Computed values

Formula; Symmetry; Case; Theory; Remark; Result
bare InP(110) following fluorine adsorption, 8.2 × 10¹⁴ cm⁻² F added; -; removal of one surface atom as PF3(g), 1.47 nm² cell; RPBE//r2SCAN+rVV10; "not checked against measurements; a rebuilt layer, which a real surface needn't reach; an upper bound"; E_removal (easiest site found, any ligands from the surface) 0.16 eV
alpha-Ga2O3; R-3c; C on O's site; r2SCAN with HSE06 band edges; "an unsure finite-size correction; the host's gap may be too narrow"; "E(+4/+2) - E_VBM 2.58 eV; E_CBM - E(+4/+2) 2.06 eV"
phosphorus-doped 2H-MoS2 (P63/mmc) at a doping level of 7.7×10²⁰ atoms/cm³ (2.08% S-site substitution); -; bulk layered crystal, periodic array of neutral dopants, at the undoped r2SCAN+rVV10 lattice, no spin-orbit coupling; r2SCAN on r2SCAN+rVV10 geometries; not checked against measurements; "energy of the VBM above the Fermi level for the undoped host at the same hole concentration, assuming rigid bands 0.382 eV; DOS at the Fermi level in the rigid-band approximation (undoped host, same hole density) 3.4e+21 per eV per cm³"
rhombohedral Sb2Te3; R-3m; interstitial F, with the pure elements as reservoirs; hybrid DFT (HSE06); "an unsure finite-size correction; a lower state may be missing; not checked against measurements"; "defect formation energy E^f for a mid-gap Fermi level -2.29 eV; most stable charge state with the Fermi level at midgap -1 e; E_f(q = -1, EF = E_VBM) -2.08 eV"
cubic diamond (carbon); -; nearest-neighbor B_C–Mg_C pair, in its lowest form at each charge; hybrid DFT (HSE06); -; "defect relaxation volume for q = 0 10.8 Å3; lowest (most negative or least positive) strain derivative of the formation energy among defect orientations, (001) biaxial tension, q = 0 -604 meV/%; biaxial strain coefficient of the defect formation energy ((001) plane, tensile positive), highest value over all orientations, charge state 0 -533 meV/%; rate of change of the formation energy with uniaxial-stress tensile strain along [110], q = 0, lowest value over orientations -348 meV/%; strain derivative of the defect formation energy for uniaxial stress along [110] (tensile strain positive), charge state 0, maximum over defect orientations -251 meV/%"
the gas-phase dissociation Sn(OMe)2⁺ (rearranged) → Sn(OMe)⁺ + OCH3; -; -; ωB97M-V//ωB97X-D3(BJ); not checked against measurements; dissociation energy (T = 0 K) 1.54 eV
reaction Ru(CH2CHCHCH2)(PhEt)* → Ru(CH2CHCHCH2)* + PhEt* on Ru(0001) precovered with 7.5 NH per nm²; -; 1.59 nm² cell, PhEt: ethylbenzene; rev-vdW-DF2; "this method missed its lab check on clean surfaces' barriers; the saddle is mainly another motion than the bond's breaking"; "activation energy from the adsorbed reactant 0.46 eV; transition-state energy referenced to the vapour-phase reactant -0.63 eV; transition-state energy relative to that on the clean surface, both referenced to the gas phase 2.64 eV"
deprotonation of aqueous [Cr(C3H4N2)(H2O)5]³⁺ to give [Cr(C3H4N2)(OH)(H2O)4]²⁺ and H⁺; -; ligand, in any protonation state: pyrazole; ωB97M-V/SMD//B3LYP-D4 with 12 explicit outer waters; "this method missed its lab check; the method's mean absolute error on like measurements is 1.6 log units"; "acid dissociation constant (pKa) at 25 °C 2.4; standard Gibbs energy of reaction (ΔrG°) at 25 °C 13.9 kJ/mol"